Within r2SCAN meta-GGA, YZn3 in Cmcm is found to have an orbital-resolved DOS at EF for Y 4d (eV⁻¹ per Y atom) of 1.03 and an orbital-resolved DOS at EF for Zn 3d (eV⁻¹ per Zn atom) of 0.010.

Within r2SCAN meta-GGA, Mg6RhCu2 in P-3m1 is found to have an orbital-resolved DOS at EF for Rh 4d (eV⁻¹ per Rh atom) of 0.52 and an orbital-resolved DOS at EF for Cu 3d (eV⁻¹ per Cu atom) of 0.075.

Within r2SCAN meta-GGA, Sc3MgC4 in Immm is found to have an orbital-resolved DOS at EF for Sc 3d (eV⁻¹ per Sc atom) of 0.33 and an orbital-resolved DOS at EF for C 2p (eV⁻¹ per C atom) of 0.20.

Within r2SCAN+rVV10, RhIn6Sb2 in P-62m is found to have an orbital-resolved DOS at EF for Rh 4d (eV⁻¹ per Rh atom) of 0.42, an orbital-resolved DOS at EF for In 5s (eV⁻¹ per In atom) of 0.14, an orbital-resolved DOS at EF for In 5p (eV⁻¹ per In atom) of 0.18, an orbital-resolved DOS at EF for Sb 5s (eV⁻¹ per Sb atom) of 0.070 and an orbital-resolved DOS at EF for Sb 5p (eV⁻¹ per Sb atom) of 0.27.